DFT results

Formula & Symmetry & System & Functional & Result & measured \\
\hline
Ba3MoO6 & P4/m & no spin & r²SCANh & volume 16.6 Å³ per atom & - \\
(10$\bar{2}$)-oriented monoclinic Pd$_{2}$ZnSi surface & P2$_{1}$ & - & r2SCAN & electron work function 4.79 eV & - \\
trigonal Ta$_{2}$AlC & P$\bar{3}$m1 & - & r2SCAN & highest magnetic moment on any atom 0.08 Bohr magnetons; volume magnetization μ$_{0M}$ 0.08 T; abs((N_↑ − N_↓)/(N_↑ + N_↓)) at E$_{F}$ 3 % & - \\
tetragonal LiGaO$_{2}$ & I4$_{1}$/amd & - & HSE06 & computed VBM–CBM gap 5.37 eV & LiGaO2 (orthorhombic, Pna21): band gap = 5.6 eV \\